An O atom (in a molecule with no bond to the surface; bonded to S; one of 2 alike) of intact adsorbed MeSO3H on α-cristobalite SiO₂ (101) with a trimethylsiloxy grafting density of 2.4 nm⁻² and a surface OH density of 2.4 nm⁻² (areal coverage of 0.61 per square nanometer) was studied in PBEsol ΔSCF on r²SCAN+rVV10 geometries (remark: its lab check passed, but had no case like this; one of several forms of this termination), where its BE(O 1s) relative to E_vac of the surface prior to adsorption (single-line experimental calibration) equals 537.26 eV and its ΔBE(O 1s) vs. the substrate peak equals 0.03 eV.